Simulation summary

r²SCAN predicts that YAu6Al intermetallic (space group C2/m, #12) has an Im ε_inter at ħω = 3 eV of 8.0 and an Im ε_inter at ħω = 5 eV of 6.3. r²SCAN gives the titanium arsenide TiAs2 (space group Pnma, #62) an Im ε_inter at ħω = 0.5 eV of 41, an Im ε_inter at ħω = 0.75 eV of 34, an Im ε_inter at ħω = 1 eV of 24, an Im ε_inter at ħω = 1.25 eV of 24, an Im ε_inter at ħω = 1.5 eV of 28 and an Im ε_inter at ħω = 2 eV of 27.